{"compound": "InGaZnO4 quenched into the amorphous state at 3 K ps⁻¹", "system": "Zn atom (bonded to 5 O; 2.87 Å from the defect) at interstitial H (charge -1; as H on metal; nearest metals In at 1.8 Å, Ga at 2.7 Å, Zn at 2.9 Å, Ga at 2.9 Å and In at 2.9 Å)", "method": "r2SCAN", "remark": "not checked against measurements; a learned potential made the glass; usually not the lowest form at this charge; includes a lasting rearrangement of the glass; without the cell's charged background, about 0.2 eV higher per unit of positive charge; with the core hole its sign may differ", "initial-state Zn 1s binding-energy shift (relative to its element's mean in the defect-free film) [eV]": 0.12, "initial-state Zn 1s binding-energy shift (relative to the same atom without the defect) [eV]": 0.14}
{"compound": "a-InGaZnO (In:Ga:Zn = 1:1:4)", "system": "Zn atom (bonded to 4 O; to 5 O without the defect; 1.99 Å from the defect) at an O vacancy (charge +2; the missing O was bonded to 1 In and 3 Zn; nearest metals Zn at 2.0 Å, Zn at 2.3 Å, In at 2.4 Å, Zn at 2.6 Å and Zn at 3.3 Å)", "method": "r2SCAN", "remark": "not checked against measurements; a learned potential made the glass; without the cell's charged background, about 0.2 eV higher per unit of positive charge; with the core hole its sign may differ", "initial-state Zn 1s binding-energy shift (relative to its element's mean in the defect-free film) [eV]": 0.79, "initial-state Zn 1s binding-energy shift (relative to the same atom without the defect) [eV]": 0.79}
{"compound": "amorphous oxide of In and Zn in the atomic ratio 1:3", "system": "Zn atom (neighbours O at 1.95, 1.97 and 2.07 Å; H at 1.71 Å; nearest metal Zn at 2.94 Å; 1.71 Å from the defect) at an O vacancy holding two H (charge 0; as two H on metals; the missing O was bonded to 3 In and 1 Zn; nearest metals In at 2.1 Å, Zn at 2.1 Å, In at 2.2 Å, In at 2.6 Å and Zn at 2.9 Å)", "method": "r2SCAN", "remark": "not checked against measurements; a learned potential made the glass; with the core hole its sign may differ", "initial-state Zn 1s binding-energy shift (relative to its element's mean in the defect-free film) [eV]": 0.44, "initial-state Zn 1s binding-energy shift (relative to the same atom without the defect) [eV]": 0.28}
{"compound": "amorphous oxide of In and Zn in the atomic ratio 1:1", "system": "Zn atom (bonded to 4 O; 3.84 Å from the defect) at interstitial H (charge -1; as H on metal; nearest metals In at 2.0 Å, In at 2.0 Å, Zn at 2.8 Å, In at 2.9 Å and In at 3.8 Å)", "method": "r2SCAN", "remark": "not checked against measurements; a learned potential made the glass; usually not the lowest form at this charge; without the cell's charged background, about 0.2 eV higher per unit of positive charge; with the core hole its sign may differ", "initial-state Zn 1s binding-energy shift (relative to its element's mean in the defect-free film) [eV]": 0.08, "initial-state Zn 1s binding-energy shift (relative to the same atom without the defect) [eV]": -0.10}
{"compound": "a-InGaZnO (In:Ga:Zn = 1:3:2)", "system": "Zn atom (bonded to 4 O; 3.51 Å from the defect) at interstitial H (charge +1; as a hydroxyl; nearest metals Ga at 2.5 Å, Ga at 2.6 Å, In at 2.9 Å, In at 3.3 Å and Zn at 3.5 Å)", "method": "r2SCAN", "remark": "not checked against measurements; a learned potential made the glass; without the cell's charged background, about 0.2 eV higher per unit of positive charge; with the core hole its sign may differ", "initial-state Zn 1s binding-energy shift (relative to its element's mean in the defect-free film) [eV]": 0.11, "initial-state Zn 1s binding-energy shift (relative to the same atom without the defect) [eV]": 0.08}
{"compound": "amorphous oxide of Ga and Zn in the atomic ratio 1:2", "system": "Zn atom (bonded to 4 O; 3.76 Å from the defect) at an O vacancy holding one H (charge +1; as H on metal; the missing O was bonded to 2 Ga and 1 Zn; nearest metals Ga at 1.8 Å, Zn at 1.9 Å, Zn at 2.5 Å, Ga at 3.2 Å and Zn at 3.6 Å)", "method": "r2SCAN", "remark": "not checked against measurements; a learned potential made the glass; includes a lasting rearrangement of the glass; without the cell's charged background, about 0.2 eV higher per unit of positive charge; with the core hole its sign may differ", "initial-state Zn 1s binding-energy shift (relative to its element's mean in the defect-free film) [eV]": 0.12, "initial-state Zn 1s binding-energy shift (relative to the same atom without the defect) [eV]": 0.15}
{"compound": "amorphous oxide of Ga and Zn in the atomic ratio 1:1", "system": "Zn atom (bonded to 4 O; 3.83 Å from the defect) at an O vacancy holding one H (charge +1; as H on metal; the missing O was bonded to 3 Ga; nearest metals Ga at 1.7 Å, Ga at 2.0 Å, Ga at 2.7 Å, Zn at 3.2 Å and Zn at 3.2 Å)", "method": "r2SCAN", "remark": "not checked against measurements; a learned potential made the glass; without the cell's charged background, about 0.2 eV higher per unit of positive charge; with the core hole its sign may differ", "initial-state Zn 1s binding-energy shift (relative to its element's mean in the defect-free film) [eV]": 0.08, "initial-state Zn 1s binding-energy shift (relative to the same atom without the defect) [eV]": -0.05}
{"compound": "amorphous Ga-Zn oxide (Ga:Zn = 5:1)", "system": "Zn atom (bonded to 5 O; 2.43 Å from the defect) at interstitial H (charge +1; as a hydroxyl; nearest metals Ga at 2.4 Å, Zn at 2.4 Å, Ga at 2.6 Å, Ga at 3.1 Å and Ga at 3.2 Å)", "method": "r2SCAN", "remark": "not checked against measurements; a learned potential made the glass; without the cell's charged background, about 0.2 eV higher per unit of positive charge; with the core hole its sign may differ", "initial-state Zn 1s binding-energy shift (relative to its element's mean in the defect-free film) [eV]": 0.06, "initial-state Zn 1s binding-energy shift (relative to the same atom without the defect) [eV]": 0.51}
{"compound": "a-InGaZnO (In:Ga:Zn = 5:1:3)", "system": "Zn atom (bonded to 4 O; 2.79 Å from the defect) at an O vacancy (charge +2; the missing O was bonded to 2 In and 2 Zn; nearest metals Zn at 2.3 Å, In at 2.6 Å, Zn at 2.8 Å, In at 2.8 Å and Ga at 3.1 Å)", "method": "r2SCAN", "remark": "not checked against measurements; a learned potential made the glass; includes a lasting rearrangement of the glass; without the cell's charged background, about 0.2 eV higher per unit of positive charge; with the core hole its sign may differ", "initial-state Zn 1s binding-energy shift (relative to its element's mean in the defect-free film) [eV]": 0.42, "initial-state Zn 1s binding-energy shift (relative to the same atom without the defect) [eV]": 0.18}
{"compound": "a-InGaZnO (In:Ga:Zn = 2:3:1)", "system": "Zn atom (bonded to 4 O; to 5 O without the defect; 3.86 Å from the defect) at interstitial H (charge -1; as H on metal; nearest metals Ga at 1.5 Å, Ga at 1.9 Å, Ga at 3.1 Å, Ga at 3.6 Å and In at 3.8 Å)", "method": "r2SCAN", "remark": "not checked against measurements; a learned potential made the glass; usually not the lowest form at this charge; includes a lasting rearrangement of the glass; without the cell's charged background, about 0.2 eV higher per unit of positive charge; with the core hole its sign may differ", "initial-state Zn 1s binding-energy shift (relative to its element's mean in the defect-free film) [eV]": 0.03, "initial-state Zn 1s binding-energy shift (relative to the same atom without the defect) [eV]": 0.10}
{"compound": "a-InGaZnO (In:Ga:Zn = 2:1:1)", "system": "Zn atom (bonded to 4 O; 3.30 Å from the defect) at an O vacancy holding two H (charge 0; as two H on metals; the missing O was bonded to 1 In, 1 Ga and 2 Zn; nearest metals In at 1.9 Å, Ga at 2.0 Å, Zn at 2.1 Å, Zn at 2.2 Å and Zn at 3.6 Å)", "method": "r2SCAN", "remark": "not checked against measurements; a learned potential made the glass; with the core hole its sign may differ", "initial-state Zn 1s binding-energy shift (relative to its element's mean in the defect-free film) [eV]": -0.40, "initial-state Zn 1s binding-energy shift (relative to the same atom without the defect) [eV]": 0.07}